DFT results

When BaSr3SiI4 (C2/m) is calculated with r²SCAN, the crystallographic density D$_x$ is 3.93 g/cm³, the decomposition energy (negative if stable) is 40 meV per atom and the crystal binding energy relative to isolated atoms is 3.40 eV/atom.

We ran r²SCAN on AlNbTc$_2$ (Fm$\bar{3}$m) and found that its crystallographic density D$_x$ is 8.73 g/cm³, its decomposition energy (negative if stable) is 36 meV per atom, its crystal binding energy relative to isolated atoms is 6.05 eV/atom and its density of states at the Fermi level is 0.90 per eV per atom.

We ran r²SCAN+rVV10 on HgSi2O4 (P6/mmm) and found that its crystallographic density D$_x$ is 4.98 g/cm³, its decomposition energy (negative if stable) is 115 meV per atom and its crystal binding energy relative to isolated atoms is 5.61 eV/atom.

When Br$_3$H$_4$NNi (I4/mcm) is calculated with r²SCAN, the crystallographic density D$_x$ is 3.90 g/cm³, the decomposition energy (negative if stable) is 44 meV per atom and the crystal binding energy relative to isolated atoms is 3.11 eV/atom.

When BBeLiN$_2$ (I$\bar{4}$m2) is calculated with r²SCAN, the crystallographic density D$_x$ is 2.12 g/cm³, the decomposition energy (negative if stable) is 446 meV per atom and the crystal binding energy relative to isolated atoms is 4.94 eV/atom.

When B1 HNa is calculated with PBE, the crystallographic density D$_x$ is 1.41 g/cm³, the decomposition energy (negative if stable) is -196 meV per atom and the crystal binding energy relative to isolated atoms is 1.87 eV/atom. Experiment gives it a density of 1.4 g/cm³ (rock-salt) and a cohesive energy of 1.98 eV per atom.

We ran r²SCAN+U on CaO$_6$SiV$_2$ (Cc) and found that its crystallographic density D$_x$ is 3.81 g/cm³.

We ran PBE on F$_2$HLi (R$\bar{3}$m) and found that its crystallographic density D$_x$ is 2.15 g/cm³, its decomposition energy (negative if stable) is -38 meV per atom and its crystal binding energy relative to isolated atoms is 3.87 eV/atom. In the lab, it shows a density of 2.22 g/cm³.

We ran r²SCAN on Ca2GdF7 (Immm) and found that its crystallographic density D$_x$ is 4.86 g/cm³, its decomposition energy (negative if stable) is 88 meV per atom and its crystal binding energy relative to isolated atoms is 5.66 eV/atom.

When Dy4Te3S4 (C2/m) is calculated with r²SCAN, the crystallographic density D$_x$ is 6.33 g/cm³ and the decomposition energy (negative if stable) is -1 meV per atom.

When F$_4$NiPd (I4$_1$md) is calculated with r²SCAN+U, the crystallographic density D$_x$ is 5.31 g/cm³ and the decomposition energy (negative if stable) is 22 meV per atom.

When cubic EuF$_2$ is calculated with r²SCAN, the crystallographic density D$_x$ is 6.44 g/cm³, the decomposition energy (negative if stable) is -539 meV per atom and the crystal binding energy relative to isolated atoms is 5.40 eV/atom. When EuF2 (Fm-3m) is measured, the density is 6.5 g/cm³ (cubic).

We ran r²SCAN on As$_2$LaMn$_2$ (I4/mmm) and found that its crystallographic density D$_x$ is 6.46 g/cm³, its crystal binding energy relative to isolated atoms is 4.17 eV/atom and its density of states at the Fermi level is 0.41 per eV per atom.

When As$_2$La (C2/m) is calculated with r²SCAN, the crystallographic density D$_x$ is 6.35 g/cm³, the decomposition energy (negative if stable) is 39 meV per atom, the crystal binding energy relative to isolated atoms is 4.42 eV/atom and the density of states at the Fermi level is 0.22 per eV per atom. As measured, As2La (high-temperature As2La type (above 750 C), C2/c) has a density of 6.389 g/cm³ (B2/b setting, gamma = 135.16 deg, X-ray diffraction).

When CsO$_2$Tl (R$\bar{3}$m) is calculated with r²SCAN, the crystallographic density D$_x$ is 8.37 g/cm³, the decomposition energy (negative if stable) is 26 meV per atom and the crystal binding energy relative to isolated atoms is 3.16 eV/atom.

We ran r²SCAN on B$_2$NaO$_6$Sb (R$\bar{3}$) and found that its crystallographic density D$_x$ is 4.08 g/cm³, its decomposition energy (negative if stable) is -26 meV per atom and its crystal binding energy relative to isolated atoms is 5.51 eV/atom.